Simulation summary

## amorphous InGaZnO4, Ga atom (bonded to 4 O; 3.58 Å from the defect) at an O vacancy holding one H (charge +1; as H on metal; the missing O was bonded to 3 In and 1 Ga; nearest metals In at 2.2 Å, Ga at 2.3 Å, In at 2.3 Å, In at 2.7 Å and Ga at 3.6 Å)
r2SCAN results
remark: not checked against measurements; a learned potential made the glass; without the cell's charged background, about 0.2 eV higher per unit of positive charge; with the core hole its sign may differ
ΔE<sub>B</sub>(Ga 1s, initial state) with respect to the pristine-film Ga average: 0.14 eV
Ga 1s binding energy shift in the initial-state approximation, relative to the same atom without the defect: 0.07 eV

## Ga<sub>2</sub>O<sub>3</sub> (amorphous), Ga atom (bonded to 5 O; 3.30 Å from the defect) at interstitial H (charge -1; as a hydroxyl; nearest metals Ga at 2.5 Å, Ga at 2.5 Å, Ga at 2.8 Å, Ga at 3.0 Å and Ga at 3.0 Å)
r2SCAN results
remark: not checked against measurements; a learned potential made the glass; metals trap two of the electrons, and in HSE06 such forms are almost never as stable as charge +1; includes a lasting rearrangement of the glass; without the cell's charged background, about 0.2 eV higher per unit of positive charge; with the core hole its sign may differ
ΔE<sub>B</sub>(Ga 1s, initial state) with respect to the pristine-film Ga average: -0.17 eV
Ga 1s binding energy shift in the initial-state approximation, relative to the same atom without the defect: 0.03 eV

## amorphous In-Ga-Zn oxide (In:Ga:Zn = 3:2:1), Ga atom (bonded to 5 O; 3.95 Å from the defect) at interstitial H (charge +1; as a hydroxyl; nearest metals Ga at 2.4 Å, In at 2.6 Å, Zn at 2.6 Å, Ga at 2.8 Å and In at 3.1 Å)
r2SCAN results
remark: not checked against measurements; a learned potential made the glass; without the cell's charged background, about 0.2 eV higher per unit of positive charge; with the core hole its sign may differ
ΔE<sub>B</sub>(Ga 1s, initial state) with respect to the pristine-film Ga average: -0.14 eV
Ga 1s binding energy shift in the initial-state approximation, relative to the same atom without the defect: 0.04 eV

## amorphous ternary oxide containing indium and gallium in a mole ratio of 1 to 1, Ga atom (bonded to 4 O; 2.80 Å from the defect) at interstitial H (charge +1; as a hydroxyl; nearest metals In at 2.6 Å, Ga at 2.8 Å, In at 2.8 Å, Ga at 3.0 Å and Ga at 3.0 Å)
r2SCAN results
remark: not checked against measurements; a learned potential made the glass; without the cell's charged background, about 0.2 eV higher per unit of positive charge; with the core hole its sign may differ
ΔE<sub>B</sub>(Ga 1s, initial state) with respect to the pristine-film Ga average: -0.04 eV
Ga 1s binding energy shift in the initial-state approximation, relative to the same atom without the defect: 0.23 eV

## amorphous 2:2:1 indium-gallium-zinc oxide, Ga atom (bonded to 4 O; 3.61 Å from the defect) at interstitial H (charge -1; as H on metal; nearest metals Zn at 1.6 Å, In at 1.9 Å, In at 3.0 Å, Zn at 3.3 Å and Zn at 3.3 Å)
r2SCAN results
remark: not checked against measurements; a learned potential made the glass; usually not the lowest form at this charge; includes a lasting rearrangement of the glass; without the cell's charged background, about 0.2 eV higher per unit of positive charge; with the core hole its sign may differ
ΔE<sub>B</sub>(Ga 1s, initial state) with respect to the pristine-film Ga average: 0.30 eV
Ga 1s binding energy shift in the initial-state approximation, relative to the same atom without the defect: 0.03 eV

## amorphous 1:3:6 indium-gallium-zinc oxide, Ga atom (with a share of the trapped electrons; neighbours O at 1.82, 1.90 and 1.91 Å; nearest metal Ga at 2.35 Å; 6.42 Å from the defect) at interstitial H (charge -1; as a hydroxyl; nearest metals Zn at 2.3 Å, Zn at 2.4 Å, Ga at 2.4 Å, Zn at 2.7 Å and Zn at 2.9 Å)
r2SCAN results
remark: not checked against measurements; a learned potential made the glass; metals trap two of the electrons, and in HSE06 such forms are almost never as stable as charge +1; without the cell's charged background, about 0.2 eV higher per unit of positive charge; with the core hole its sign may differ
ΔE<sub>B</sub>(Ga 1s, initial state) with respect to the pristine-film Ga average: 0.00 eV
Ga 1s binding energy shift in the initial-state approximation, relative to the same atom without the defect: -0.37 eV

## amorphous 1:3:2 indium-gallium-zinc oxide, Ga atom (bonded to 4 O; 3.35 Å from the defect) at an O vacancy (charge +2; the missing O was bonded to 1 Ga and 2 Zn; nearest metals Zn at 2.4 Å, Zn at 2.6 Å, Ga at 2.8 Å, Ga at 3.4 Å and Ga at 3.4 Å)
r2SCAN results
remark: not checked against measurements; a learned potential made the glass; without the cell's charged background, about 0.2 eV higher per unit of positive charge; with the core hole its sign may differ
ΔE<sub>B</sub>(Ga 1s, initial state) with respect to the pristine-film Ga average: 0.14 eV
Ga 1s binding energy shift in the initial-state approximation, relative to the same atom without the defect: -0.33 eV

## amorphous ternary oxide containing gallium and zinc in a mole ratio of 2 to 1, Ga atom (bonded to 4 O; 3.90 Å from the defect) at interstitial H (charge -1; as a hydroxyl; nearest metals Ga at 2.5 Å, Ga at 2.5 Å, Zn at 2.9 Å, Ga at 3.0 Å and Ga at 3.2 Å)
r2SCAN results
remark: not checked against measurements; a learned potential made the glass; metals trap two of the electrons, and in HSE06 such forms are almost never as stable as charge +1; includes a lasting rearrangement of the glass; without the cell's charged background, about 0.2 eV higher per unit of positive charge; with the core hole its sign may differ
ΔE<sub>B</sub>(Ga 1s, initial state) with respect to the pristine-film Ga average: 0.10 eV
Ga 1s binding energy shift in the initial-state approximation, relative to the same atom without the defect: -0.03 eV

## amorphous 1:4:1 indium-gallium-zinc oxide, Ga atom (bonded to 5 O; to 4 O without the defect; 3.48 Å from the defect) at interstitial H (charge -1; as H on metal; nearest metals Ga at 1.6 Å, Ga at 2.2 Å, Ga at 3.2 Å, Ga at 3.3 Å and In at 3.4 Å)
r2SCAN results
remark: not checked against measurements; a learned potential made the glass; usually not the lowest form at this charge; includes a lasting rearrangement of the glass; without the cell's charged background, about 0.2 eV higher per unit of positive charge; with the core hole its sign may differ
ΔE<sub>B</sub>(Ga 1s, initial state) with respect to the pristine-film Ga average: 0.12 eV
Ga 1s binding energy shift in the initial-state approximation, relative to the same atom without the defect: 0.00 eV

## amorphous 1:1:2 indium-gallium-zinc oxide, Ga atom (bonded to 5 O; 3.63 Å from the defect) at interstitial H (charge -1; as a hydroxyl; nearest metals Zn at 2.5 Å, In at 2.6 Å, Zn at 2.6 Å, Zn at 2.9 Å and Zn at 3.0 Å)
r2SCAN results
remark: not checked against measurements; a learned potential made the glass; it may ionize in a larger cell; metals trap two of the electrons, and in HSE06 such forms are almost never as stable as charge +1; includes a lasting rearrangement of the glass; without the cell's charged background, about 0.2 eV higher per unit of positive charge; with the core hole its sign may differ
ΔE<sub>B</sub>(Ga 1s, initial state) with respect to the pristine-film Ga average: -0.34 eV
Ga 1s binding energy shift in the initial-state approximation, relative to the same atom without the defect: 0.00 eV

## amorphous 2:1:1 indium-gallium-zinc oxide, Ga atom (bonded to 4 O and 1 H; to 4 O without the defect; 1.71 Å from the defect) at an O vacancy holding one H (charge -1; as H on metal; the missing O was bonded to 2 Ga and 1 Zn; nearest metals Ga at 1.7 Å, Ga at 1.9 Å, Zn at 2.4 Å, Ga at 2.6 Å and Ga at 3.7 Å)
r2SCAN results
remark: not checked against measurements; a learned potential made the glass; the structure isn't a minimum in HSE06; metals trap two of the electrons, and in HSE06 such forms are almost never as stable as charge +1; without the cell's charged background, about 0.2 eV higher per unit of positive charge; with the core hole its sign may differ
ΔE<sub>B</sub>(Ga 1s, initial state) with respect to the pristine-film Ga average: 0.63 eV
Ga 1s binding energy shift in the initial-state approximation, relative to the same atom without the defect: 0.34 eV

## amorphous In-Ga-Zn oxide (In:Ga:Zn = 1:1:4), Ga atom (bonded to 5 O; 3.62 Å from the defect) at an O vacancy (charge +2; the missing O was bonded to 1 In and 3 Zn; nearest metals Zn at 2.4 Å, Zn at 2.4 Å, Zn at 2.4 Å, In at 2.6 Å and Zn at 3.1 Å)
r2SCAN results
remark: not checked against measurements; a learned potential made the glass; includes a lasting rearrangement of the glass; without the cell's charged background, about 0.2 eV higher per unit of positive charge; with the core hole its sign may differ
ΔE<sub>B</sub>(Ga 1s, initial state) with respect to the pristine-film Ga average: 0.03 eV
Ga 1s binding energy shift in the initial-state approximation, relative to the same atom without the defect: 0.07 eV

## amorphous 4:2:3 indium-gallium-zinc oxide, Ga atom (bonded to 5 O; 3.78 Å from the defect) at an O vacancy holding one H (charge -1; as H on metal; the missing O was bonded to 2 In and 1 Ga; nearest metals In at 1.9 Å, In at 2.1 Å, Ga at 2.9 Å, In at 3.1 Å and Ga at 3.2 Å)
r2SCAN results
remark: not checked against measurements; a learned potential made the glass; it may ionize in a larger cell; metals trap two of the electrons, and in HSE06 such forms are almost never as stable as charge +1; includes a lasting rearrangement of the glass; without the cell's charged background, about 0.2 eV higher per unit of positive charge; with the core hole its sign may differ
ΔE<sub>B</sub>(Ga 1s, initial state) with respect to the pristine-film Ga average: -0.12 eV
Ga 1s binding energy shift in the initial-state approximation, relative to the same atom without the defect: 0.15 eV